First-principles data

## an N vacancy near the interface of amorphous Al2O3 on amorphous Si3N4, 0.3 Å into the amorphous Si3N4 from interface 1, total charge +1, reaction: among the atoms of the N vacancy + H2, a step that breaks Si-Si, Al-O, Al-O and H-H and forms Si-H, Si-H, Al-O and Al-H
r²SCAN results
remark: one path at one site in one model; a more direct path may be much lower; only H's modes are counted; not checked against measurements
vibrational zero-point term in the forward activation barrier for ¹H: -0.039 eV
ZPE(TS) − ZPE(initial state), D isotope: -0.027 eV
zero-point vibrational energy correction to the reverse activation barrier, ordinary hydrogen (¹H): -0.077 eV
zero-point correction to the reverse barrier with deuterium: -0.055 eV
ΔE_ZPE (reaction, H): 0.039 eV
ΔE_ZPE (reaction, D): 0.027 eV

## SiO2 on Si0.75Ge0.25(110) strained to the silicon lattice, Si dangling bond (backed by three Si, a centre of the Pb family) near the interface, 0.9 Å into the Si0.75Ge0.25 from interface 1, total charge 0, reaction: Si• + H2S → Si-SH + H
r²SCAN results
remark: one path at one site in one model; the bonds that change differ from those named; the released atom ends up bonded, not free; the products have a lower arrangement; only H's modes are counted, with one too many at the saddle; not checked against measurements
vibrational zero-point term in the forward activation barrier for ¹H: -0.104 eV
ZPE(TS) − ZPE(initial state), D isotope: -0.074 eV
zero-point vibrational energy correction to the reverse activation barrier, ordinary hydrogen (¹H): -0.088 eV
zero-point correction to the reverse barrier with deuterium: -0.063 eV
ΔE_ZPE (reaction, H): -0.016 eV
ΔE_ZPE (reaction, D): -0.011 eV

## O vacancy close to the interface of a HfO2/SiO2 gate stack on Si0.75Ge0.25(001) biaxially strained to match Si, 0.3 Å into the Si0.75Ge0.25 from interface 1, the upper (001) face of Si0.75Ge0.25 against SiO2, total charge 0, reaction: Si-Si + H2S → Si-SH + H-Si
r²SCAN results
remark: one path at one site in one model; an end point may not be fully relaxed; more than one step, with one saddle converged; the path dips below its end; only H's modes are counted; not checked against measurements
vibrational zero-point term in the forward activation barrier for ¹H: -0.137 eV
ZPE(TS) − ZPE(initial state), D isotope: -0.097 eV
zero-point vibrational energy correction to the reverse activation barrier, ordinary hydrogen (¹H): -0.094 eV
zero-point correction to the reverse barrier with deuterium: -0.067 eV
ΔE_ZPE (reaction, H): -0.042 eV
ΔE_ZPE (reaction, D): -0.030 eV

## Ge3≡Ge• dangling bond near the GeO2/Ge(001) interface, 1.5 Å into the Ge from interface 2, total charge 0, reaction: Ge• + NH3 → Ge-NH2 + H
r²SCAN results
remark: one path at one site in one model; the bonds that change differ from those named; the released atom ends up bonded, not free; an end point may not be fully relaxed; may include a change elsewhere in the stack; only H's modes are counted; not checked against measurements
vibrational zero-point term in the forward activation barrier for ¹H: -0.190 eV
ZPE(TS) − ZPE(initial state), D isotope: -0.134 eV
zero-point vibrational energy correction to the reverse activation barrier, ordinary hydrogen (¹H): -0.067 eV
zero-point correction to the reverse barrier with deuterium: -0.048 eV
ΔE_ZPE (reaction, H): -0.123 eV
ΔE_ZPE (reaction, D): -0.087 eV

## Si dangling bond backed by O_2Ge in the interface region of SiO2 on the Ge(001) substrate, 1.1 Å into the amorphous SiO2 from interface 2, total charge 0, reaction: Si• + NH3 → Si-NH2 + H
r²SCAN results
remark: one path at one site in one model; the bonds that change differ from those named; the released atom ends up bonded, not free; the products have a lower arrangement; only H's modes are counted; not checked against measurements
vibrational zero-point term in the forward activation barrier for ¹H: -0.239 eV
ZPE(TS) − ZPE(initial state), D isotope: -0.169 eV
zero-point vibrational energy correction to the reverse activation barrier, ordinary hydrogen (¹H): -0.061 eV
zero-point correction to the reverse barrier with deuterium: -0.043 eV
ΔE_ZPE (reaction, H): -0.178 eV
ΔE_ZPE (reaction, D): -0.126 eV

## O vacancy near the interface of the (001) face of monoclinic HfO2 on amorphous SiO2, 0.8 Å into the monoclinic HfO2 from interface 2, total charge 0, reaction: among the atoms of the O vacancy + H2, a step that forms Hf-H
r²SCAN results
remark: one path at one site in one model; a more direct path may be much lower; the start was held apart, and is no minimum; a doubtful saddle; no saddle lies above both ends; only H's modes are counted; not checked against measurements
vibrational zero-point term in the forward activation barrier for ¹H: 0.000 eV
ZPE(TS) − ZPE(initial state), D isotope: 0.000 eV
zero-point vibrational energy correction to the reverse activation barrier, ordinary hydrogen (¹H): -0.033 eV
zero-point correction to the reverse barrier with deuterium: -0.023 eV
ΔE_ZPE (reaction, H): 0.033 eV
ΔE_ZPE (reaction, D): 0.023 eV

## •Si≡C3 defect near the SiO2/4H-SiC(1-100) interface, 0.2 Å into the 4H-SiC from interface 1, total charge 0, reaction: Si• + HF → Si-F + H
r²SCAN results
remark: one path at one site in one model; the released atom ends up bonded, not free; a higher saddle may be missing; the products have a lower arrangement; only H's modes are counted, with one too many at the saddle; not checked against measurements
vibrational zero-point term in the forward activation barrier for ¹H: -0.005 eV
ZPE(TS) − ZPE(initial state), D isotope: -0.004 eV
zero-point vibrational energy correction to the reverse activation barrier, ordinary hydrogen (¹H): -0.015 eV
zero-point correction to the reverse barrier with deuterium: -0.011 eV
ΔE_ZPE (reaction, H): 0.010 eV
ΔE_ZPE (reaction, D): 0.007 eV

## an In dangling bond (backed by two P and one O) near the interface of Al2O3 on In-terminated InP(001), 0.5 Å into the InP from interface 1, the upper cation-terminated (001) face of InP against Al2O3, total charge +1, reaction: In-H → bare In + H in a nearby bond
r²SCAN results
remark: one path at one site in one model; the bonds that change differ from those named; only H's modes are counted; not checked against measurements
vibrational zero-point term in the forward activation barrier for ¹H: -0.048 eV
ZPE(TS) − ZPE(initial state), D isotope: -0.034 eV
zero-point vibrational energy correction to the reverse activation barrier, ordinary hydrogen (¹H): -0.081 eV
zero-point correction to the reverse barrier with deuterium: -0.057 eV
ΔE_ZPE (reaction, H): 0.032 eV
ΔE_ZPE (reaction, D): 0.023 eV

## dangling bond of N3≡Ga• type near the SiO2 interface with both polar faces of GaN, 0.7 Å into the GaN from interface 1, the Ga face, (0001), of GaN against SiO2, total charge 0, reaction: among the atoms of Ga• + H2S, a step that breaks Ga-O, Ga-O and S-H and forms Ga-H and Ga-S
r²SCAN results
remark: one path at one site in one model; a more direct path may be much lower; the top is that of the reactants' approach, before the bond breaks; only H's modes are counted, with one too many at the saddle; not checked against measurements
vibrational zero-point term in the forward activation barrier for ¹H: -0.005 eV
ZPE(TS) − ZPE(initial state), D isotope: -0.003 eV
zero-point vibrational energy correction to the reverse activation barrier, ordinary hydrogen (¹H): 0.034 eV
zero-point correction to the reverse barrier with deuterium: 0.024 eV
ΔE_ZPE (reaction, H): -0.039 eV
ΔE_ZPE (reaction, D): -0.028 eV

## an As dangling bond (backed by two Ga and one Al) near the interface of Al2O3 on As-terminated GaAs(001), 1.0 Å into the GaAs from interface 2, the lower As-terminated (001) face of GaAs against Al2O3, total charge 0, reaction: As• + NH3 → As-NH2 + H
r²SCAN results
remark: one path at one site in one model; the released atom ends up bonded, not free; only H's modes are counted, with one too many at the saddle; not checked against measurements
vibrational zero-point term in the forward activation barrier for ¹H: -0.153 eV
ZPE(TS) − ZPE(initial state), D isotope: -0.108 eV
zero-point vibrational energy correction to the reverse activation barrier, ordinary hydrogen (¹H): -0.036 eV
zero-point correction to the reverse barrier with deuterium: -0.025 eV
ΔE_ZPE (reaction, H): -0.117 eV
ΔE_ZPE (reaction, D): -0.083 eV

## O vacancy near the interface of amorphous HfO2 on one-layer MoS2, 1.6 Å into the amorphous HfO2 from interface 2, total charge +1, reaction: H in the O vacancy → the vacancy + H on a nearby anion
r2SCAN+rVV10 results
remark: one path at one site in one model; the vacancy has moved by the end; may include a change elsewhere in the stack; only H's modes are counted; not checked against measurements
vibrational zero-point term in the forward activation barrier for ¹H: -0.081 eV
ZPE(TS) − ZPE(initial state), D isotope: -0.058 eV
zero-point vibrational energy correction to the reverse activation barrier, ordinary hydrogen (¹H): -0.196 eV
zero-point correction to the reverse barrier with deuterium: -0.139 eV
ΔE_ZPE (reaction, H): 0.115 eV
ΔE_ZPE (reaction, D): 0.081 eV